First-principles data

Calculations on Y$_6$PSe$_2$S$_3$ (C2/m) with r²SCAN yield a sulfur 3p band centre (filled states only, Fermi level at zero) of -5.57 eV.

Calculations on CuMg$_3$Sn$_2$S$_8$ (Imm2) with r²SCAN yield a sulfur 3p band centre (filled states only, Fermi level at zero) of -2.28 eV.

With r²SCAN+rVV10, we obtain for AuSn$_5$Se$_4$ (I4/mmm) a selenium 4p band centre (filled states only, Fermi level at zero) of -3.75 eV.

With r²SCAN+rVV10, we obtain for Ag$_5$PTe$_2$Se$_4$ (Amm2) a tellurium 5p band centre (filled states only, Fermi level at zero) of -3.10 eV, a Se 4p PDOS per atom integrated over occupied states of 4.6 and a selenium 4p band centre (filled states only, Fermi level at zero) of -3.71 eV.

Calculations on Ag4SbSe5 (I4/m) with r²SCAN yield a selenium 4p band centre (filled states only, Fermi level at zero) of -3.04 eV.

Calculations on Y$_6$GaSe$_3$S$_2$ (C2/m) with r²SCAN yield a selenium 4p band centre (filled states only, Fermi level at zero) of -4.86 eV, a S 3p PDOS per atom integrated over occupied states of 4.7 and a sulfur 3p band centre (filled states only, Fermi level at zero) of -5.37 eV.

Calculations on Y3GeTe2 (C2/m) with r²SCAN+rVV10 yield a tellurium 5s band centre (filled states only, Fermi level at zero) of -12.55 eV, a Te 5p PDOS per atom integrated over occupied states of 4.6 and a tellurium 5p band centre (filled states only, Fermi level at zero) of -4.21 eV.

Calculations on FrZnSbTe$_3$ (Cmcm) with r²SCAN+rVV10 yield a tellurium 5s band centre (filled states only, Fermi level at zero) of -10.88 eV, a Te 5p PDOS per atom integrated over occupied states of 4.7 and a tellurium 5p band centre (filled states only, Fermi level at zero) of -2.21 eV.